DFT results

According to r2SCAN+rVV10, a surface Cu atom (bonded to 9 Cu, and to B and Cl of the adsorbate; 0.1 Å above the adsorbate-free surface's top heavy atom; one of 3 alike) beside intact adsorbed BCl3 on bare Cu(111) (coverage 1.14 per nm²) has a Cu-Cu bond length (min) of 2.51 angstrom, a maximum bond distance r$_{max}$(Cu–Cu) of 2.56 angstrom, a r(Cu_surf–B_ads) of 2.32 angstrom and a r(Cu_surf–Cl_ads) of 2.46 angstrom.